DFT results

CrPt2Zn (P4/mmm) by PBEsol => density of states within about 0.4 eV of the Fermi energy 0.676 states/eV per atom, largest local magnetic moment (spin contribution) 2.129 μ_B
In8Bi2AsP3 (Pm) by optB88-vdW => density of states within about 0.4 eV of the Fermi energy 0.372 states/eV per atom
V2MoTe6 (P-1) by r²SCAN (remark: doubtful) => density of states within about 0.4 eV of the Fermi energy 0.499 states/eV per atom, spin polarisation near the Fermi level 24.64 %, largest local magnetic moment (spin contribution) 1.660 μ_B
Co2AlIn (P-3m1), in the unit cell of Rh2AlIn by LDA => density of states within about 0.4 eV of the Fermi energy 0.903 states/eV per atom, spin polarisation near the Fermi level -9.23 %, largest local magnetic moment (spin contribution) 0.590 μ_B
CoNiAg14 (Cmmm) by PBEsol => density of states within about 0.4 eV of the Fermi energy 0.551 states/eV per atom, spin polarisation near the Fermi level -27.33 %, largest local magnetic moment (spin contribution) 1.698 μ_B
Fe3Mn2Pt4Ag3 (P2/m) by HSE06 => density of states within about 0.4 eV of the Fermi energy 0.261 states/eV per atom, spin polarisation near the Fermi level -22.75 %, largest local magnetic moment (spin contribution) 4.308 μ_B
CrRh2Pb (I4/mmm), ε_biax = +1% in the (001) plane by PBEsol+SOC => density of states within about 0.4 eV of the Fermi energy 0.695 states/eV per atom, largest local magnetic moment (spin contribution) 3.018 μ_B, max. abs. orbital moment on a single atom 0.003 μ_B
Cu3AuTe2 (I4132) by r²SCAN => density of states within about 0.4 eV of the Fermi energy 0.226 states/eV per atom
MnFe5Co6 (Cmmm) by PBEsol (remark: doubtful) => density of states within about 0.4 eV of the Fermi energy 1.352 states/eV per atom, spin polarisation near the Fermi level -9.09 %, G_VRH 101.6 GPa, VRH Young's modulus 241.6 GPa, largest local magnetic moment (spin contribution) 2.262 μ_B, Poisson's ratio (Hill) 0.189
CuCo2Al3 (I4/mmm), +6.75% shear strain between [100] and [001] by LDA => density of states within about 0.4 eV of the Fermi energy 0.513 states/eV per atom
Ba2CoAuN2 (Pmmm), on the lattice of Ba2CoCuN2 by HSE06 => density of states within about 0.4 eV of the Fermi energy 0.118 states/eV per atom, spin polarisation near the Fermi level -30.70 %, largest local magnetic moment (spin contribution) 1.778 μ_B
Ru2Co3Si10 (R-3m), 2.5 GPa by LAK => density of states within about 0.4 eV of the Fermi energy 0.313 states/eV per atom
Pb4Si3 (R3m) by SCAN => density of states within about 0.4 eV of the Fermi energy 0.287 states/eV per atom
SrCr4Se8 (R-3m), spins alternating (10-10) planes by r²SCAN => density of states within about 0.4 eV of the Fermi energy 0.381 states/eV per atom, largest local magnetic moment (spin contribution) 2.932 μ_B, E − E(FM start) 40.16 meV per Cr atom, spin polarisation near the Fermi level -2.63 %
MoZrSeTe3 (P3m1), +0.75% shear strain between [11-20] and [0001] by HSE06 => density of states within about 0.4 eV of the Fermi energy 0.175 states/eV per atom
In5Ga3As8 (C2/m) by PBEsol (remark: doubtful) => density of states within about 0.4 eV of the Fermi energy 0.490 states/eV per atom
Sc3Ag3VSe8 (R-3m) by r²SCAN => density of states within about 0.4 eV of the Fermi energy 0.392 states/eV per atom, spin polarisation near the Fermi level 38.09 %, largest local magnetic moment (spin contribution) 1.680 μ_B
Zr2PtNiSi4 (Cmc21), Cmc21 order with 50% unlike pairs by revTPSS => density of states within about 0.4 eV of the Fermi energy 0.490 states/eV per atom
MnFe3N4 (Pc) by LDA (remark: doubtful: the average over energy may be far from the value at the Fermi level itself, and can even change the other way) => density of states within about 0.4 eV of the Fermi energy 0.793 states/eV per atom
VGa2O4 (Imma) by r²SCAN => density of states within about 0.4 eV of the Fermi energy 0.105 states/eV per atom, spin polarisation near the Fermi level 64.56 %
Ir2Pd2CoNi3Si4 (Fmm2), +2.25% shear strain between [010] and [100] by r2SCAN+SOC => density of states within about 0.4 eV of the Fermi energy 0.490 states/eV per atom
Cr2NiCu (P4/mmm), in the unit cell of Cr2PtCu by PBEsol => density of states within about 0.4 eV of the Fermi energy 1.201 states/eV per atom, largest local magnetic moment (spin contribution) 2.148 μ_B
Ge3Sc2Se3Te3 (R3m), 1 GPa by MS-PBEl => density of states within about 0.4 eV of the Fermi energy 0.204 states/eV per atom
Pd6MnNiS8 (P2/m) by optB88-vdW => density of states within about 0.4 eV of the Fermi energy 0.305 states/eV per atom, spin polarisation near the Fermi level -25.42 %, largest local magnetic moment (spin contribution) 3.839 μ_B
MoWN2 (P-6m2) by PBEsol => density of states within about 0.4 eV of the Fermi energy 0.542 states/eV per atom
CuCoSnSe4 (Imma) by LDA => density of states within about 0.4 eV of the Fermi energy 0.410 states/eV per atom
Ag2CuAsS4 (Ama2) by mTASK => density of states within about 0.4 eV of the Fermi energy 0.492 states/eV per atom
ZrC12 (Fm-3m) by PBEsol => density of states within about 0.4 eV of the Fermi energy 0.455 states/eV per atom
Ga9SnBi2 (P4/mmm) by PBEsol => density of states within about 0.4 eV of the Fermi energy 0.433 states/eV per atom
ScPd3 (Pm-3m), at the CmPd3 lattice constant by v2-sregTM => density of states within about 0.4 eV of the Fermi energy 0.716 states/eV per atom
Co3Pt4Cu5 (P3m1) by AM05 => density of states within about 0.4 eV of the Fermi energy 0.757 states/eV per atom, spin polarisation near the Fermi level -33.13 %, largest local magnetic moment (spin contribution) 1.753 μ_B
Zr2Ta4Mo2Si3Ge (C2) by r²SCAN => density of states within about 0.4 eV of the Fermi energy 0.637 states/eV per atom